DFT results

compound; case; functional; remark; O 1s core-electron binding energy (CEBE) from the adsorbate-free substrate's vacuum level on a scale anchored to one measured line [eV]; ΔBE(O 1s) vs. the substrate peak [eV]
α-cristobalite SiO2(101) with 4.9 single silanols per nm²; "surface O atom (bonded to Si, and to O of the adsorbate; 2.3 Å below the adsorbate-free surface's top heavy atom) beside adsorbed atomic O, coverage 0.61 per nm²"; HSE06 ΔSCF on r²SCAN+rVV10 geometries; "its lab check passed, but had no case like this; at best metastable, as a reacted form is lower; a bond of the surface opens; less sure, as electrons probably drifted into a level that the hole pulls down"; 539.11; 1.16